HfTiZnC (R3m)
functional: r2SCAN
density of states at the Fermi level: 0.50 per eV per atom

Zr$_3$CoGe$_3$ (C2/m)
functional: r2SCAN
density of states at the Fermi level: 0.43 per eV per atom

YSc$_3$Ni$_8$ (P3m1)
functional: r2SCAN
density of states at the Fermi level: 0.69 per eV per atom

NiRuSb$_6$ (C2/m)
functional: r2SCAN
density of states at the Fermi level: 0.014 per eV per atom

Y3Si2 (P4/mbm)
functional: r2SCAN
density of states at the Fermi level: 0.50 per eV per atom

La$_3$Au$_3$Zn$_8$ (C2/m)
functional: r2SCAN
density of states at the Fermi level: 0.48 per eV per atom

Ba2Mg7 (R-3m)
functional: r2SCAN
density of states at the Fermi level: 0.68 per eV per atom

Ba$_2$Pd$_6$CuGe (C2/m)
functional: r2SCAN
density of states at the Fermi level: 0.33 per eV per atom

TaNi6Zn (P-6m2)
functional: r2SCAN
density of states at the Fermi level: 0.41 per eV per atom

WRhIr$_4$ (Cmmm)
functional: r2SCAN
density of states at the Fermi level: 0.56 per eV per atom

TiPdZn$_2$ (F$\bar{4}$3m)
functional: r2SCAN
density of states at the Fermi level: 0.47 per eV per atom

La$_2$Pt$_3$Zn$_4$In (P$\bar{4}$m2)
functional: r2SCAN
density of states at the Fermi level: 0.55 per eV per atom

AlB2-type HfB2 (P6/mmm)
functional: r2SCAN
density of states at the Fermi level: 0.088 per eV per atom

Ba$_5$ScS$_6$ (C2/m)
functional: r2SCAN+rVV10
density of states at the Fermi level: 0.23 per eV per atom

PdRuTe$_4$ (P2$_1$/c)
functional: r2SCAN
density of states at the Fermi level: 0.72 per eV per atom

Hf$_6$NiIr$_5$ (Immm)
functional: r2SCAN
density of states at the Fermi level: 0.57 per eV per atom

Hf$_2$Rh (I4/mmm)
functional: r2SCAN
density of states at the Fermi level: 0.68 per eV per atom

Ba$_2$Ga$_5$Ge (Cmcm)
functional: r2SCAN
density of states at the Fermi level: 0.30 per eV per atom

Ba$_2$SrCaAg (P4/mmm)
functional: r2SCAN
density of states at the Fermi level: 0.78 per eV per atom

SrTeSe$_2$ (Pm)
functional: r2SCAN+rVV10
density of states at the Fermi level: 0.19 per eV per atom

EuCdP2O7 (P-1)
functional: r2SCAN
density of states at the Fermi level: 0.19 per eV per atom

Hf$_3$Zr$_3$FeSn$_2$ (P$\bar{6}$2m)
functional: r2SCAN
density of states at the Fermi level: 0.82 per eV per atom

Y$_5$CuAg$_4$ (P4/mmm)
functional: r2SCAN
density of states at the Fermi level: 0.56 per eV per atom

ScMnPd$_2$ (P4/mmm)
functional: r2SCAN
density of states at the Fermi level: 0.50 per eV per atom